First-principles data

La3RhCd3Sn2 (P-62m) by BLYP (remark: doubtful: it includes the strain energy of another functional's geometry) → E_f -0.59 eV atom⁻¹